α-cristobalite SiO2(101) with 4.9 single silanols per nm², F atom (bonded to Nb) of intact adsorbed NbF5, coverage 0.61 per nm² by r²SCAN+rVV10 → d_F-Nb 1.84 angstrom, height z (z = 0 at the top heavy atom of the adsorbate-free surface) 3.8 angstrom